Simulation summary

Crystal; Space group; Case; Theory; Remark; Result
Cd2ZnSeTe2; I-4m2; -; GLLB-SC; -; directionally averaged hole effective mass (harmonic mean) 0.206 m0
Ge2SSe; P21/c; -; r²SCAN+rVV10; -; directionally averaged hole effective mass (harmonic mean) 1.083 m0
ZrS2; R-3m; two-dimensional crystal, 1 layer; r²SCAN+D3(BJ)-ATM; -; directionally averaged hole effective mass (harmonic mean) 0.281 m0
AgHg2GaSe4; I-42m; -; DFT-HSE06; -; directionally averaged hole effective mass (harmonic mean) 0.182 m0
Na2BaSiSe4; I-42m; -; DFT-r2SCAN; -; directionally averaged hole effective mass (harmonic mean) 1.023 m0
Sr3CaS2Cl4; Pm; -; HSE06+D3(BJ); -; "directionally averaged hole effective mass (harmonic mean) 1.101 m0; isotropic shear modulus μ (Hill approximation) 14.76 GPa; modulus of elasticity (Hill average) 37.58 GPa; ω_max(Γ) of the simulation cell 260.3 cm-1; ΔE_mix vs. R-3m Ca2SCl2 and R-3m Sr2SCl2 5.845 meV atom⁻¹; Poisson's ratio (Voigt–Reuss–Hill average) 0.273"
ZrTi2Pt3Si3; P3m1; -; DFT-r2SCAN; -; directionally averaged hole effective mass (harmonic mean) 0.625 m0
Al5P4Sb; Imm2; -; DFT-r2SCAN; -; "directionally averaged hole effective mass (harmonic mean) 0.346 m0; isotropic shear modulus μ (Hill approximation) 47.37 GPa; modulus of elasticity (Hill average) 119.1 GPa; Poisson's ratio (Voigt–Reuss–Hill average) 0.257; empirically estimated Vickers hardness 7.152 GPa; longitudinal sound speed in the polycrystalline material 7.108 km s⁻¹"
ZnTe; R-3m; two-dimensional crystal, 2 layers; PBEsol+D3(BJ); -; directionally averaged hole effective mass (harmonic mean) 0.214 m0
ScIn2Ga2N5; Cm; -; DFT-PBEsol; doubtful; directionally averaged hole effective mass (harmonic mean) 0.491 m0
NaLiZnSe2; C2/m; -; DFT-PBEsol; -; "directionally averaged hole effective mass (harmonic mean) 0.918 m0; isotropic shear modulus μ (Hill approximation) 15.28 GPa; modulus of elasticity (Hill average) 38.62 GPa; Poisson's ratio (Voigt–Reuss–Hill average) 0.264; longitudinal sound speed in the polycrystalline material 3.511 km s⁻¹"
CdMgZn4Te6; Cm; -; DFT-PBEsol; -; "directionally averaged hole effective mass (harmonic mean) 0.258 m0; ΔE_mix vs. Cm CdZn5Te6 and Cm CdMg5Te6 10.33 meV atom⁻¹"
Na2LaSbTe4; P2/m; -; TASK; -; directionally averaged hole effective mass (harmonic mean) 0.413 m0
Ba2MgF6; I4/mmm; -; DFT-r2SCAN; doubtful; directionally averaged hole effective mass (harmonic mean) 2.792 m0
Li2HgSiSe4; I-42m; -; optB86b-vdW; -; directionally averaged hole effective mass (harmonic mean) 1.283 m0
Rb3TaSe2Po2; Fmm2; -; DFT (LDA); -; directionally averaged hole effective mass (harmonic mean) 0.716 m0
Sn4SSe7; Cm; two-dimensional crystal, 2 layers; DFT-PBEsol; -; directionally averaged hole effective mass (harmonic mean) 0.328 m0
Cd2HgS2Te; I-4m2; -; DFT-r2SCAN; -; directionally averaged hole effective mass (harmonic mean) 0.180 m0
Ca2C3; Pnnm; -; DFT-r2SCAN; -; "directionally averaged hole effective mass (harmonic mean) 1.380 m0; isotropic shear modulus μ (Hill approximation) 12.48 GPa; modulus of elasticity (Hill average) 35.23 GPa; Poisson's ratio (Voigt–Reuss–Hill average) 0.411; longitudinal sound speed in the polycrystalline material 6.043 km s⁻¹; isotropic aggregate VS 2.347 km s⁻¹"
SrMgO2; P3_121; -; LAK; doubtful; directionally averaged hole effective mass (harmonic mean) 3.534 m0
AgLiCdSiSe3S; P1; -; DFT-PBEsol; doubtful; directionally averaged hole effective mass (harmonic mean) 0.800 m0
CuAgAu2In2Al2Te8; C2; -; r²SCAN+D3(BJ); -; "directionally averaged hole effective mass (harmonic mean) 0.145 m0; ΔE_mix vs. I-4 CuAuInAlTe4 and I-4 AgAuInAlTe4 2.551 meV atom⁻¹"
Al3GaAs3Sb; Cm; -; DFT-PBEsol; -; "directionally averaged hole effective mass (harmonic mean) 0.203 m0; ΔE_mix vs. Pm Ga4As3Sb and Pm Al4As3Sb 1.786 meV atom⁻¹"
HfZrSnS6; R3; -; r²SCAN+D3(BJ); -; directionally averaged hole effective mass (harmonic mean) 0.865 m0
Ba4Zn3CdO4S4; Cm; -; BLYP; doubtful; directionally averaged hole effective mass (harmonic mean) 2.683 m0
HgPb2Br4; C2/m; -; DFT (LDA); -; directionally averaged hole effective mass (harmonic mean) 0.409 m0
Mg2ZrTiNi4Bi4; I-4; -; DFT-r2SCAN; -; "directionally averaged hole effective mass (harmonic mean) 0.388 m0; ΔE_mix vs. I-42d MgZrNi2Bi2 and I-42d MgTiNi2Bi2 3.278 meV atom⁻¹"
ZnAg2SiS4; Fmm2; -; DFT (LDA); doubtful; directionally averaged hole effective mass (harmonic mean) 0.973 m0
La4InGa3O12; P-1; -; DFT-r2SCAN; doubtful; directionally averaged hole effective mass (harmonic mean) 2.384 m0
Ba4As2Se; Fd-3m; -; r²SCAN+D3(BJ); doubtful; directionally averaged hole effective mass (harmonic mean) 1.700 m0
TiGa2F8; C2/m; -; DFT (LDA); -; directionally averaged hole effective mass (harmonic mean) 1.058 m0
TiSiO4; I4_1md; -; DFT-PBEsol; -; "directionally averaged hole effective mass (harmonic mean) 1.539 m0; ω_max(Γ) of the simulation cell 873.5 cm-1"